Calculated properties

With DFT (r2SCAN), we obtain for YAgS₂ (P2/m, No. 10) an average distance from the Ag site to its 4 nearest neighbors of 2.620 Å.

With hybrid DFT (HSE06), we obtain for Ag2ZnSiS2Se2 (C2) an average distance from the Ag site to its 4 nearest neighbors of 2.611 Å.